Calculated properties

Formula	Symmetry	System	Method	Result
PdGeSe3	C2/m	Sb incorporated on the Se sublattice (site 1 of 3), 1 in 18	r²SCAN+rVV10	theoretical largest energy gap near the Fermi level 0.507 eV; theoretical energy separation between the highest filled and lowest empty states 0.507 eV
NbNiGe	Pnma	(010) surface, 7.5 Å film	r²SCAN	mean nearest-neighbor separation 2.410 Å; film thickness measured between the outermost atomic centers 6.059 Å; shortest interatomic distance d_min 2.283 Å
Co6Nb4Ta3	R-3m	-	GGA-PBEsol	single-crystal elastic constant C33 406.1 GPa; single-crystal elastic constant C44 89.11 GPa; isotropic Poisson ratio (VRH) 0.297; longitudinal wave speed c_L in a polycrystal 5.770 km s⁻¹; polycrystalline transverse sound velocity 3.102 km s⁻¹; Debye temperature derived from elastic moduli 429.4 K
Ta2Pd	P4/nmm	-	r²SCAN	density of states within about 0.4 eV of the Fermi energy 0.751 states/eV per atom